First-principles data

Cd2AgAlTe4 (I-42m) | PBEsol | mean electron effective mass: 0.08 m_e
CuSbS4 (C2/c) | HSE06+D3(BJ) | mean electron effective mass: 0.61 m_e
ordered Mg0.2Cd0.8Te (I-4) | PBEsol | mean electron effective mass: 0.08 m_e
Pb2AlTaO6 (Fm-3m) | GAM | mean electron effective mass: 0.29 m_e